Crystal	Symmetry	Method	Result
SiGe5C2	P3m1	rev-vdW-DF2	enthalpy of formation 1.0 eV/atom
Sn5Ge4Si	R3m	DFT-PBEsol	average volume per atom 28 Å3/atom